formula; system; functional; remark; 0 K thermochemical limit for the reaction [eV]
the gas-phase dissociative ionization e⁻ + n-C4H10 → nPr⁺ (rearranged) + CH3 + 2 e⁻; parent molecule: butane; PBE0-D3(BJ)//ωB97X-D3(BJ); -; 10.86
dissociative ionization of gaseous SnHBr3 into SnHBr2 + Br⁺ + 2 e⁻ by electron impact; -; r²SCAN-D4//ωB97X-D3(BJ); not checked against measurements; 14.92